Calculated properties

HSE06 run on α-quartz SiO2 [P3221], Al on Si's site next to a vacancy of O, charge 0, spin 1/2, about C1 symmetry, nucleus: O with 1 Si at 1.60 Å and 1 Al at 1.68 Å, 3.35 Å from the atom with the most spin (remark: this charge is never the stable one) finished: ¹⁷O principal hyperfine coupling constant (smallest in magnitude) = -17.7 MHz, oxygen-17 hyperfine interaction tensor eigenvalue with the middle absolute value = -17.8 MHz, largest-magnitude principal value of the ¹⁷O hyperfine tensor = -32.6 MHz, core correction A1c to the ¹⁷O Fermi-contact hyperfine coupling = 3.53 MHz